Simulation summary

With r²SCAN, we obtain for S diffusion along the Σ11 (113)[1-10] symmetric tilt grain boundary in fcc Rh (remark: this method missed its lab check) an energy barrier for migration along [11̄0] of the pair formed by S on a Rh site and a Rh vacancy of 1.28 eV, an energy barrier for migration along [332̄] of the pair formed by S on a Rh site and a Rh vacancy of 1.60 eV, an Em of the S interstitial/interstitialcy along [11̄0] of 1.80 eV and an Em of the S interstitial/interstitialcy along [332̄] of 2.14 eV.